DFT results

Y$_{4}$RuCu$_{2}$Zn in #166, Cu-site Fe (FeCu), 1 out of 8 by r²SCAN → substitution energy 1.47 eV
famatinite (Cu$_{3}$SbS$_{4}$), S-site Si (SiS), 1 out of 16 by GGA-PBEsol → substitution energy 1.58 eV
TiSe$_{2}$ in #12, Ti-site Ta (TaTi), 1 out of 12 by HSE06+D3(BJ) (remark: doubtful: it includes the strain energy of another functional's geometry) → substitution energy 1.19 eV
RaS$_{2}$ in #15, S-site As (AsS), 1 out of 16 by r2SCAN+rVV10 (remark: doubtful: it includes the strain energy of another functional's geometry) → substitution energy 1.90 eV
ordered CdS$_{0.6}$Te$_{0.4}$ in #8, Te-site Br (BrTe), 1 out of 6 by r2SCAN+rVV10 (remark: doubtful: it includes the strain energy of another functional's geometry) → substitution energy 0.18 eV
PtCoO$_{2}$ in #166, Pt-site Al (AlPt), 1 out of 7 by GGA-PBEsol → substitution energy -2.74 eV
Hf$_{2}$Ge in #140, Ge-site As (AsGe), 1 out of 8 by r²SCAN → substitution energy -0.59 eV
PtSbTe in #198, Pt-site Sn (SnPt), 1 out of 8 by GGA-PBEsol → substitution energy 1.64 eV
Na2LaBiTe4 in P2/m, Zr substituting for La, 1 in 4 by optPBE-vdW (remark: doubtful: it includes the strain energy of another functional's geometry) → substitution energy 2.43 eV
Sr$_{2}$HgO$_{2}$Br$_{2}$ in #12, Hg-site In (InHg), 1 out of 4 by HSE06 (remark: doubtful: two programs disagree under PBEsol) → substitution energy 0.33 eV
L12 TaRh3 in Pm-3m, Mn substituting for Ta, 1 in 8 by GGA-PBEsol → substitution energy 2.39 eV
Sn4S4Se3Te in Cm, Ga substituting for Sn (site 3 of 3), 1 in 8 by HSE06 (remark: doubtful: it includes the strain energy of another functional's geometry) → substitution energy 0.55 eV